Calculated properties

Within vdW-DF, palmierite-type strontium orthovanadate (uniaxially strained by +1.2% along [0001]) is found to have a harmonic average of the effective mass of holes over crystal directions of 2.215 m0, an energy difference ΔE with respect to the unstrained lattice of 0.894 meV atom⁻¹ and a σ (uniaxial, tension positive) of 1.563 GPa. Within MS2, In4SeS3 (Pm) (+3.6% shear strain between [001] and [010]) is found to have a harmonic average of the effective mass of holes over crystal directions of 0.332 m0. Within DFT-LDA, Zr3Si3N8 (No. 6) (remark: doubtful) is found to have a harmonic average of the effective mass of holes over crystal directions of 1.830 m0. Within WC, ScIn2N3 (No. 156) (remark: doubtful) is found to have a harmonic average of the effective mass of holes over crystal directions of 0.714 m0. Within DFT-LDA, ordered Cd0.2Zn0.8Se (No. 119) (-2.4% biaxial strain parallel to (001)) is found to have a harmonic average of the effective mass of holes over crystal directions of 0.187 m0, an energy difference ΔE with respect to the unstrained lattice of 6.566 meV atom⁻¹ and a mean in-plane stress (negative in compression) of -1.986 GPa. Ba2H3NS6 (No. 189) was studied in GGA-PBE, where its harmonic average of the effective mass of holes over crystal directions equals 4.180 m0. Ga3B3N5As (Cm) (on the lattice of Al3B3N5As) was studied in GGA-PBEsol, where its harmonic average of the effective mass of holes over crystal directions equals 0.382 m0. Within PBE+D3(BJ), W2Mo2S3Se5 (No. 8) (+1% biaxial strain parallel to (100)) is found to have a harmonic average of the effective mass of holes over crystal directions of 0.772 m0, an energy difference ΔE with respect to the unstrained lattice of 2.707 meV atom⁻¹ and a mean in-plane stress (negative in compression) of 2.396 GPa. Within GGA-PBEsol, CdZnW2O8 (P2) (-3% biaxial strain in the (010) plane) is found to have a harmonic average of the effective mass of holes over crystal directions of 0.954 m0, an energy difference ΔE with respect to the unstrained lattice of 15.70 meV atom⁻¹ and a mean in-plane stress (negative in compression) of -7.014 GPa. tetragonal K2SnCl6 (P4/mnc) (+3% uniaxial strain along [001]) was studied in DFT-LDA (remark: doubtful), where its harmonic average of the effective mass of holes over crystal directions equals 2.372 m0. cubic potassium bismuthide was studied in GGA-PBEsol (remark: doubtful: the gap is so narrow that the bands may be inverted), where its harmonic average of the effective mass of holes over crystal directions equals 0.145 m0. w-BN (P63mc) (+0.75% biaxial strain in the (0001) plane) was studied in DFT-LDA, where its harmonic average of the effective mass of holes over crystal directions equals 0.705 m0. ordered In0.5Al1.5O3 (No. 146) was studied in WC, where its harmonic average of the effective mass of holes over crystal directions equals 2.058 m0. Within WC, InYN2 (No. 160) is found to have a harmonic average of the effective mass of holes over crystal directions of 1.587 m0. ScIn3O6 (No. 146) (+1.6% biaxial strain parallel to (0001)) was studied in LAK (remark: doubtful), where its harmonic average of the effective mass of holes over crystal directions equals 2.485 m0. InAl5As6 (No. 25) was studied in GGA-PBEsol, where its harmonic average of the effective mass of holes over crystal directions equals 0.374 m0. Within DFT-LDA, a two-dimensional (2D) nanosheet of WMoS3Se (+0.8% in-plane uniaxial strain perpendicular to the shortest lattice vector) is found to have a harmonic average of the effective mass of holes over crystal directions of 2.938 m0. ordered Hf0.25Ti0.75O2 (No. 71) (+0.75% biaxial strain parallel to (001)) was studied in GGA-PBEsol, where its harmonic average of the effective mass of holes over crystal directions equals 2.320 m0, its energy difference ΔE with respect to the unstrained lattice equals 2.117 meV atom⁻¹ and its mean in-plane stress (negative in compression) equals 4.498 GPa. ordered Ge0.2Si0.8C (No. 119) (uniaxially strained by -1.2% along [110]) was studied in r2SCAN+D3(BJ), where its harmonic average of the effective mass of holes over crystal directions equals 0.455 m0, its energy difference ΔE with respect to the unstrained lattice equals 1.590 meV atom⁻¹ and its σ (uniaxial, tension positive) equals -3.988 GPa. Ba3HfTi2O9 (No. 99) (uniaxially strained by -2% along [001]) was studied in GGA-PBE (remark: doubtful), where its harmonic average of the effective mass of holes over crystal directions equals 1.309 m0. Within rev-vdW-DF2, MgSnZn2O4 (No. 8) (remark: doubtful) is found to have a harmonic average of the effective mass of holes over crystal directions of 1.496 m0. ordered Cd0.5Zn0.5Te (No. 156) (+1.5% biaxial strain in (0001), no Poisson relaxation) was studied in mBJ, where its harmonic average of the effective mass of holes over crystal directions equals 0.374 m0. ordered Hg0.5Zn0.5S (No. 156) was studied in LDA (VWN) (remark: doubtful: the gap is so narrow that the bands may be inverted), where its harmonic average of the effective mass of holes over crystal directions equals 0.129 m0. Within optB88-vdW, HfSn2SiO8 (No. 10) is found to have a harmonic average of the effective mass of holes over crystal directions of 1.906 m0. ordered Ge1.5Si1.5N4 (No. 6) was studied in DFT-LDA, where its harmonic average of the effective mass of holes over crystal directions equals 1.136 m0. Within r2SCAN meta-GGA, Ga2AlSb3 (No. 156) is found to have a harmonic average of the effective mass of holes over crystal directions of 0.115 m0. Within GGA-PBEsol, Y3Sc2InN6 (No. 10) (uniaxially strained by -0.75% along [100]) is found to have a harmonic average of the effective mass of holes over crystal directions of 0.453 m0, an energy difference ΔE with respect to the unstrained lattice of 0.706 meV atom⁻¹ and a σ (uniaxial, tension positive) of -2.196 GPa. Within GGA-PBEsol, HfTiO4 (Pc) (-1.5% uniaxial strain along [001]) (remark: doubtful) is found to have a harmonic average of the effective mass of holes over crystal directions of 1.947 m0. NbS2Cl2 (C2/m) (-0.8% uniaxial strain along [100]) was studied in r2SCAN+D3(BJ) (remark: doubtful), where its harmonic average of the effective mass of holes over crystal directions equals 2.242 m0. Within PW91, AlBN2 (No. 115) (remark: doubtful) is found to have a harmonic average of the effective mass of holes over crystal directions of 0.727 m0. Within GGA-PBEsol, CdInAlO4 (No. 160) (uniaxially strained by -1% along [11-20]) (remark: doubtful: the differences between the cells may be largely numerical noise or rounding) is found to have a harmonic average of the effective mass of holes over crystal directions of 2.542 m0. Within r2SCAN meta-GGA, Ba2ZrSnO6 (No. 123) (remark: doubtful) is found to have a harmonic average of the effective mass of holes over crystal directions of 1.410 m0.